Compound, Space group, Method, Remark, Result
SrSnSeO6, "P312, No. 149", vdW-DF2, -, hole mass (harmonic mean over directions) 4.425 m_e; shear modulus (Hill average) 43.72 GPa; Young's modulus (Hill average) 112.4 GPa; elastic constant C11 193.7 GPa; elastic constant C12 88.80 GPa
ZnInAsSe, "R3m, No. 160", DFT (r2SCAN), -, hole mass (harmonic mean over directions) 0.132 m_e
BaPb2SnTe4, "P2/m, No. 10", DFT (PBEsol), doubtful, hole mass (harmonic mean over directions) 0.171 m_e
Zr2TiS3H3I3, Cm, optPBE-vdW, -, hole mass (harmonic mean over directions) 1.226 m_e
MgZn2Se3, "P3m1, No. 156", BEEF-vdW, -, hole mass (harmonic mean over directions) 0.302 m_e; shear modulus (Hill average) 21.83 GPa; Young's modulus (Hill average) 57.12 GPa; elastic constant C11 84.85 GPa; elastic constant C12 34.62 GPa
Co4As2P2SeS3, "P1, No. 1", TASK, doubtful, hole mass (harmonic mean over directions) 0.477 m_e
ZnGa2GeO6, "P-3m1, No. 164", HLE17, doubtful: the gap is so narrow that the bands may be inverted, hole mass (harmonic mean over directions) 1.924 m_e
Tl2PbI2Cl2, "Cm, No. 8", hybrid DFT (HSE06), doubtful, hole mass (harmonic mean over directions) 2.271 m_e
InGa3AlP5, "Cm, No. 8", DFT (r2SCAN), -, hole mass (harmonic mean over directions) 0.396 m_e; highest zone-centre vibration of the computed cell 438.7 cm⁻¹; energy of mixing from Ga4AlP5 and In4AlP5 in the Imm2 structure 11.97 meV/atom
In4PAs3, "I-42m, No. 121", DFT (r2SCAN), -, hole mass (harmonic mean over directions) 0.060 m_e; shear modulus (Hill average) 30.36 GPa; Young's modulus (Hill average) 77.98 GPa; elastic constant C11 86.51 GPa; elastic constant C12 47.02 GPa
CsNaHgS2, I-4m2, DFT (r2SCAN), -, hole mass (harmonic mean over directions) 0.618 m_e
K3YLu2Te6, "C2/m, No. 12", r2SCAN-L, -, hole mass (harmonic mean over directions) 0.370 m_e; energy of mixing from KLuTe2 and KYTe2 in the R-3m structure 0.371 meV/atom